First-principles data

clean (110) facet of W, (diisopropylamino)silane adsorbed on a full inhibitor layer of (dimethylamino)trimethylsilane (bound by SiMe3(NMe2) → SiC5H14N* + ½ H2; 2.0 per nm²), surface cell area 1.48 nm², p = 10 Pa; transition-state theory on r²SCAN+rVV10 (remark: not checked against measurements; the inhibitors move aside, over an unknown barrier; with estimated vibrations); log10 of the equilibrium fractional coverage by the intact molecule, ignoring reactions (250 °C): -2.1